DFT results

## Ir(111) with 0.25 ML of adsorbed C
r2SCAN+rVV10 results
remark: the added element's arrangement is assumed
mean d-band energy of surface-layer Ir relative to the Fermi energy: -2.41 eV